First-principles data

HfSnS4 (space group C2/m), 2D sheet, 2L by DFT (LDA) → IP 6.7 eV